Computed values

an O vacancy near the interface of nitrided SiO2 on Si(001), 1.1 Å into the amorphous SiO2 from interface 1, at a site bonded to 2 Si
functional: HSE
remark: one site in one model; one charge is only metastable; this method missed its lab check
ε(+2/+1) − E_VBM, Si: -0.25 eV
trap depth below the Si conduction band, +2/+1 transition: 1.38 eV
+2/+1 trap level above the valence band edge of amorphous SiO2: 3.56 eV
EC − Et (+2/+1, a-SiO2): 3.91 eV
ε(+2/0) − E_VBM, Si: -1.31 eV
trap depth below the Si conduction band, +2/0 transition: 2.44 eV